## bixbyite In2O3 (Ia-3), W on In's site next to a vacancy of In, charge +1, spin 1/2, on the In site with 6 O at a mean 2.18 Å and the In site with 6 O at a mean 2.19 Å, about C1 symmetry, nucleus: O with 4 In at 2.16 to 2.22 Å, 2.66 Å from the atom with the most spin
HSE06 results
remark: this charge is never the stable one
a_iso(¹⁷O): -6.91 MHz
axial component of the ¹⁷O hyperfine tensor, (A∥ − A_iso)/2: -10.4 MHz
Voronoi atomic spin population ρ: 0.056 electrons
s-orbital spin population in the atom's PAW sphere: 0.001 electrons
net p-electron spin within the atom's projector augmented-wave sphere: 0.052 electrons

## hexagonal germanium dioxide, pair made of P at the Ge position and Al at the Ge position, charge +1, spin 1/2, about C1 symmetry, nucleus: O with 1 Ge at 1.83 Å and 1 Al at 1.85 Å, with the most spin
DD-PBE0 on HSE06 geometries results
remark: HSE06, which gave the structure, may spread the hole too far
a_iso(¹⁷O): -57.6 MHz
axial component of the ¹⁷O hyperfine tensor, (A∥ − A_iso)/2: -131 MHz
¹⁷O quadrupole coupling constant: -13.8 MHz
Voronoi atomic spin population ρ: 0.881 electrons

## α-Al2O3 (R-3c), Si on Al's site next to Zn on Al's site, charge -1, spin 1/2, about C1 symmetry, nucleus: O with 3 Al at 1.80 to 1.92 Å, 2.32 Å from the atom with the most spin
HSE06 results
remark: this charge is never the stable one
a_iso(¹⁷O): -95.1 MHz
axial component of the ¹⁷O hyperfine tensor, (A∥ − A_iso)/2: -11.2 MHz
¹⁷O quadrupole coupling constant: 2.61 MHz
asymmetry parameter η: 0.70
Voronoi atomic spin population ρ: 0.082 electrons
s-orbital spin population in the atom's PAW sphere: 0.010 electrons

## monoclinic HfO2 (P21/c), Se on O's site, charge +1, spin 1/2, on the O site with 3 Hf at a mean 2.08 Å, about C1 symmetry, nucleus: O with 3 Hf at 2.08 to 2.16 Å, 3.02 Å from the atom with the most spin
HSE06 results
remark: this charge is never the stable one
a_iso(¹⁷O): -7.63 MHz
axial component of the ¹⁷O hyperfine tensor, (A∥ − A_iso)/2: -3.96 MHz
¹⁷O quadrupole coupling constant: 1.87 MHz
asymmetry parameter η: 0.31
Voronoi atomic spin population ρ: 0.027 electrons
s-orbital spin population in the atom's PAW sphere: 0.001 electrons

## HZO (HfZrO4) (Pc, monoclinic), pair made of C at the O position and C at the O position, polar orthorhombic phase, Hf and Zr in alternate (001) planes, charge -1, spin 1/2, on the O site with 2 Hf and 2 Zr at a mean 2.19 Å and the O site with 2 Hf and 2 Zr at a mean 2.19 Å, about C1 symmetry, nucleus: O with 2 Hf at 2.12 to 2.23 Å and 2 Zr at 2.17 to 2.24 Å, 2.85 Å from the atom with the most spin
HSE06 results
remark: this charge is never the stable one
a_iso(¹⁷O): -6.06 MHz
axial component of the ¹⁷O hyperfine tensor, (A∥ − A_iso)/2: -1.57 MHz
¹⁷O quadrupole coupling constant: -1.32 MHz
asymmetry parameter η: 0.72
Voronoi atomic spin population ρ: 0.011 electrons
s-orbital spin population in the atom's PAW sphere: 0.001 electrons

## α-quartz silica (P3_221, trigonal), pair made of S at the O position and F at the O position, charge 0, spin 1/2, about C1 symmetry, nucleus: O with 2 Si at 1.62 Å, 3.3 Å from the atom with the most spin
HSE06 results
remark: this charge is never the stable one
a_iso(¹⁷O): -7.10 MHz
axial component of the ¹⁷O hyperfine tensor, (A∥ − A_iso)/2: -1.16 MHz
¹⁷O quadrupole coupling constant: -5.38 MHz
asymmetry parameter η: 0.20
Voronoi atomic spin population ρ: 0.015 electrons
s-orbital spin population in the atom's PAW sphere: 0.001 electrons

## cubic yttrium oxide (Ia-3, cubic), pair made of Zr at the Y position and F at the O position, charge -1, spin 1/2, on the Y site with 6 O at a mean 2.28 Å, about C1 symmetry, nucleus: O with 4 Y at 2.22 to 2.30 Å, 4.07 Å from the atom with the most spin
r2SCAN on HSE06 geometries results
remark: in a test radical the isotropic part was over 25% off the all-electron value
a_iso(¹⁷O): -19.3 MHz
axial component of the ¹⁷O hyperfine tensor, (A∥ − A_iso)/2: -4.14 MHz

## zinc oxide (ZnO), Ir at the Zn position, charge +2, spin 1/2, about Cs symmetry, nucleus: O with 4 Zn at 1.93 to 1.98 Å, 4.87 Å from the atom with the most spin, mean of 2 alike
HSE06 results
remark: sensitive to the k-mesh
a_iso(¹⁷O): -1.40 MHz
axial component of the ¹⁷O hyperfine tensor, (A∥ − A_iso)/2: -0.49 MHz
¹⁷O quadrupole coupling constant: -0.46 MHz
asymmetry parameter η: 0.28
Voronoi atomic spin population ρ: 0.002 electrons
net p-electron spin within the atom's projector augmented-wave sphere: 0.002 electrons

## tetragonal strontium titanate (I4/mcm, tetragonal), pair made of Mg at the Ti position and F at the O position, charge 0, spin 1/2, on the O site with 4 Sr and 2 Ti at a mean 2.49 Å, about C1 symmetry, nucleus: O with 1 Ti at 2.02 Å, 1 Mg at 2.04 Å and 3 Sr at 2.72 to 2.83 Å, with the most spin
r2SCAN on HSE06 geometries results
remark: this charge is never the stable one; some of the distortion may be the host's own; in a test radical the isotropic part was over 25% off the all-electron value
a_iso(¹⁷O): -65.4 MHz
axial component of the ¹⁷O hyperfine tensor, (A∥ − A_iso)/2: -86.5 MHz

## monoclinic ZrO2 (P21/c), Al on Zr's site next to Cl on O's site, charge +1, spin 1/2, on the O site with 3 Zr at a mean 2.09 Å, about C1 symmetry, nucleus: O with 3 Zr at 2.06 to 2.15 Å, 2.73 Å from the atom with the most spin
r2SCAN on HSE06 geometries results
remark: this charge is never the stable one; in a test radical the isotropic part was over 25% off the all-electron value
a_iso(¹⁷O): -3.45 MHz
axial component of the ¹⁷O hyperfine tensor, (A∥ − A_iso)/2: -4.52 MHz

## MgO (Fm-3m), Al on Mg's site next to Ti on Mg's site, charge +1, spin 1, about C2v symmetry, nucleus: O with 6 Mg at 2.10 Å, 4.71 Å from the atom with the most spin, mean of 2 alike
PBEsol on HSE06 geometries results
a_iso(¹⁷O): -2.49 MHz
axial component of the ¹⁷O hyperfine tensor, (A∥ − A_iso)/2: -0.12 MHz
¹⁷O quadrupole coupling constant: 0.12 MHz
Voronoi atomic spin population ρ: 0.002 electrons

## β-gallium oxide (C2/m, monoclinic), pair made of Li at the Ga position and Hf at the Ga position, charge +1, spin 1, on the Ga site with 4 O at a mean 1.84 Å and the Ga site with 6 O at a mean 2.00 Å, about C1 symmetry, nucleus: O with 2 Ga at 1.89 to 2.01 Å and 1 Li at 1.93 Å, 2.99 Å from the atom with the most spin
HSE06 results
a_iso(¹⁷O): -29.4 MHz
axial component of the ¹⁷O hyperfine tensor, (A∥ − A_iso)/2: -63.7 MHz
¹⁷O quadrupole coupling constant: -12.7 MHz
asymmetry parameter η: 0.52
Voronoi atomic spin population ρ: 0.838 electrons
s-orbital spin population in the atom's PAW sphere: 0.013 electrons

## hexagonal lanthanum oxide (P-3m1, trigonal), pair made of a native O interstitial and a native O interstitial, charge -1, spin 1/2, about C1 symmetry, nucleus: O with 4 La at 2.34 to 2.42 Å and 1 O at 2.49 Å, 2.49 Å from the atom with the most spin
HSE06 results
remark: this charge is never the stable one
a_iso(¹⁷O): -19.4 MHz
axial component of the ¹⁷O hyperfine tensor, (A∥ − A_iso)/2: -16.3 MHz
¹⁷O quadrupole coupling constant: -0.61 MHz
asymmetry parameter η: 0.32
Voronoi atomic spin population ρ: 0.092 electrons
s-orbital spin population in the atom's PAW sphere: 0.003 electrons

## rutile TiO2 (P42/mnm), Ru on Ti's site, charge +2, spin 1, about C2 symmetry, nucleus: O with 1 Ru at 1.93 Å and 2 Ti at 1.98 to 2.03 Å, 1.93 Å from the atom with the most spin, mean of 2 alike
PBEsol on HSE06 geometries results
a_iso(¹⁷O): -2.09 MHz
axial component of the ¹⁷O hyperfine tensor, (A∥ − A_iso)/2: -6.30 MHz
¹⁷O quadrupole coupling constant: -3.25 MHz
Voronoi atomic spin population ρ: 0.156 electrons

## Si2N2O (Cmc21), N on O's site next to O on N's site, charge -1, spin 1/2, about C1 symmetry, nucleus: O with 2 Si at 1.62 Å, 3.5 Å from the atom with the most spin
r2SCAN on HSE06 geometries results
remark: this charge is never the stable one; in a test radical the isotropic part was over 25% off the all-electron value
a_iso(¹⁷O): -9.51 MHz
axial component of the ¹⁷O hyperfine tensor, (A∥ − A_iso)/2: -1.65 MHz

## zircon-type hafnium silicate, Cu at the Hf position, charge -2, spin 1/2, about C2v symmetry, nucleus: O with 1 Si at 1.63 Å and 2 Hf at 2.10 to 2.31 Å, 4.52 Å from the atom with the most spin, mean of 2 alike
HSE06 results
a_iso(¹⁷O): -1.73 MHz
axial component of the ¹⁷O hyperfine tensor, (A∥ − A_iso)/2: -0.60 MHz
¹⁷O quadrupole coupling constant: -2.99 MHz
asymmetry parameter η: 0.74
Voronoi atomic spin population ρ: 0.003 electrons
net p-electron spin within the atom's projector augmented-wave sphere: 0.002 electrons